xenon–platinum neutral-atom pair in isolation, lowest electronic state found, relative to the separate atoms by scalar-relativistic LDA (remark: not checked against measurements) → potential energy of interaction with the atoms 0.9 Å apart 537.6 eV, potential energy of interaction with the atoms 1 Å apart 338.5 eV, potential energy of interaction with the atoms 1.1 Å apart 213.8 eV
tin–barium neutral-atom pair in isolation, lowest electronic state found, relative to the separate atoms by scalar-relativistic r2SCAN (remark: not checked against measurements) → potential energy of interaction with the atoms 0.8 Å apart 770.1 eV, potential energy of interaction with the atoms 0.9 Å apart 490.1 eV, potential energy of interaction with the atoms 1 Å apart 314.4 eV, potential energy of interaction with the atoms 1.1 Å apart 206.9 eV, potential energy of interaction with the atoms 1.2 Å apart 140.2 eV, potential energy of interaction with the atoms 1.3 Å apart 97.04 eV
an isolated pair of neutral Ag and Ta atoms, lowest electronic state found, relative to the separate atoms by scalar-relativistic PBE0 (remark: not checked against measurements) → potential energy of interaction with the atoms 0.4 Å apart 7703.7 eV, potential energy of interaction with the atoms 0.45 Å apart 5322.8 eV, potential energy of interaction with the atoms 0.5 Å apart 3753.2 eV, potential energy of interaction with the atoms 0.6 Å apart 2015.7 eV, potential energy of interaction with the atoms 0.7 Å apart 1150.4 eV, potential energy of interaction with the atoms 0.8 Å apart 670.0 eV
krypton–rubidium neutral-atom pair in isolation, lowest electronic state found, relative to the separate atoms by scalar-relativistic CCSD(T) (remark: not checked against measurements) → potential energy of interaction with the atoms 2.2 Å apart 4.420 eV, potential energy of interaction with the atoms 2.4 Å apart 2.311 eV, potential energy of interaction with the atoms 2.6 Å apart 1.197 eV, potential energy of interaction with the atoms 2.8 Å apart 0.621 eV, potential energy of interaction with the atoms 3 Å apart 0.327 eV, potential energy of interaction with the atoms 3.25 Å apart 0.155 eV
lithium–hafnium neutral-atom pair in isolation, lowest electronic state found, relative to the separate atoms by scalar-relativistic CCSD(T) (remark: not checked against measurements) → potential energy of interaction with the atoms 0.4 Å apart 677.9 eV, potential energy of interaction with the atoms 0.45 Å apart 486.2 eV, potential energy of interaction with the atoms 0.5 Å apart 355.3 eV, potential energy of interaction with the atoms 0.6 Å apart 200.7 eV
beryllium–silicon neutral-atom pair in isolation, lowest electronic state found, relative to the separate atoms by scalar-relativistic LDA (remark: not checked against measurements) → potential energy of interaction with the atoms 2 Å apart -2.122 eV
isolated neutral Ga–Ga atom pair, lowest electronic state found, relative to the separate atoms by scalar-relativistic r2SCAN (remark: not checked against measurements) → potential energy of interaction with the atoms 0.6 Å apart 834.9 eV, potential energy of interaction with the atoms 0.7 Å apart 483.3 eV, potential energy of interaction with the atoms 0.8 Å apart 290.6 eV, potential energy of interaction with the atoms 0.9 Å apart 171.3 eV, potential energy of interaction with the atoms 1 Å apart 101.9 eV, potential energy of interaction with the atoms 1.1 Å apart 62.26 eV
oxygen–sulfur neutral-atom pair in isolation, lowest electronic state found, relative to the separate atoms by scalar-relativistic Hartree-Fock (remark: not checked against measurements) → potential energy of interaction with the atoms 0.1 Å apart 9603.8 eV, potential energy of interaction with the atoms 0.125 Å apart 6750.6 eV, potential energy of interaction with the atoms 0.15 Å apart 4997.6 eV, potential energy of interaction with the atoms 0.2 Å apart 2999.0 eV, potential energy of interaction with the atoms 0.25 Å apart 1910.3 eV, potential energy of interaction with the atoms 0.3 Å apart 1264.9 eV
sodium–cesium neutral-atom pair in isolation, lowest electronic state found, relative to the separate atoms by scalar-relativistic MP2 (remark: not checked against measurements) → potential energy of interaction with the atoms 0.2 Å apart 10576.8 eV, potential energy of interaction with the atoms 0.25 Å apart 6523.9 eV, potential energy of interaction with the atoms 0.3 Å apart 4343.0 eV, potential energy of interaction with the atoms 0.4 Å apart 2144.9 eV, potential energy of interaction with the atoms 0.45 Å apart 1553.5 eV, potential energy of interaction with the atoms 0.5 Å apart 1154.9 eV
an isolated pair of neutral Ar and Cd atoms, lowest electronic state found, relative to the separate atoms by scalar-relativistic ωB97M-V (remark: not checked against measurements) → potential energy of interaction with the atoms 1.3 Å apart 42.34 eV, potential energy of interaction with the atoms 1.4 Å apart 29.43 eV, potential energy of interaction with the atoms 1.5 Å apart 20.53 eV, potential energy of interaction with the atoms 1.6 Å apart 14.40 eV, potential energy of interaction with the atoms 1.8 Å apart 7.249 eV, potential energy of interaction with the atoms 2 Å apart 3.796 eV
nitrogen–aluminum neutral-atom pair in isolation, lowest electronic state found, relative to the separate atoms by scalar-relativistic MP2 (remark: not checked against measurements) → potential energy of interaction with the atoms 1.3 Å apart 2.653 eV, potential energy of interaction with the atoms 1.4 Å apart 0.344 eV, potential energy of interaction with the atoms 1.5 Å apart -0.728 eV
zinc–ruthenium neutral-atom pair in isolation, lowest electronic state found, relative to the separate atoms by scalar-relativistic CCSD(T) (remark: not checked against measurements) → potential energy of interaction with the atoms 1.3 Å apart 34.82 eV, potential energy of interaction with the atoms 1.4 Å apart 22.63 eV, potential energy of interaction with the atoms 1.5 Å apart 14.52 eV, potential energy of interaction with the atoms 1.6 Å apart 8.994 eV, potential energy of interaction with the atoms 1.8 Å apart 3.103 eV, potential energy of interaction with the atoms 2 Å apart 0.738 eV
neon–lead neutral-atom pair in isolation, lowest electronic state found, relative to the separate atoms by scalar-relativistic PBE0 (remark: not checked against measurements; lacks spin-orbit coupling, which matters here) → potential energy of interaction with the atoms 0.9 Å apart 167.8 eV, potential energy of interaction with the atoms 1 Å apart 108.8 eV, potential energy of interaction with the atoms 1.1 Å apart 69.56 eV, potential energy of interaction with the atoms 1.2 Å apart 44.52 eV, potential energy of interaction with the atoms 1.3 Å apart 28.64 eV, potential energy of interaction with the atoms 1.4 Å apart 18.57 eV
molybdenum–mercury neutral-atom pair in isolation, lowest electronic state found, relative to the separate atoms by scalar-relativistic r2SCAN (remark: not checked against measurements) → potential energy of interaction with the atoms 0.4 Å apart 7688.8 eV, potential energy of interaction with the atoms 0.45 Å apart 5361.8 eV, potential energy of interaction with the atoms 0.5 Å apart 3823.6 eV, potential energy of interaction with the atoms 0.6 Å apart 2098.1 eV, potential energy of interaction with the atoms 0.7 Å apart 1223.6 eV, potential energy of interaction with the atoms 0.8 Å apart 726.7 eV
boron–phosphorus neutral-atom pair in isolation, lowest electronic state found, relative to the separate atoms by scalar-relativistic MP2 (remark: not checked against measurements) → potential energy of interaction with the atoms 0.35 Å apart 587.0 eV, potential energy of interaction with the atoms 0.4 Å apart 418.7 eV, potential energy of interaction with the atoms 0.45 Å apart 304.3 eV, potential energy of interaction with the atoms 0.5 Å apart 225.5 eV, potential energy of interaction with the atoms 0.6 Å apart 131.4 eV, potential energy of interaction with the atoms 0.7 Å apart 82.13 eV
argon–indium neutral-atom pair in isolation, lowest electronic state found, relative to the separate atoms by scalar-relativistic MP2 (remark: not checked against measurements) → potential energy of interaction with the atoms 1.3 Å apart 46.26 eV, potential energy of interaction with the atoms 1.4 Å apart 32.15 eV, potential energy of interaction with the atoms 1.5 Å apart 22.36 eV, potential energy of interaction with the atoms 1.6 Å apart 15.59 eV, potential energy of interaction with the atoms 1.8 Å apart 7.668 eV, potential energy of interaction with the atoms 2 Å apart 3.853 eV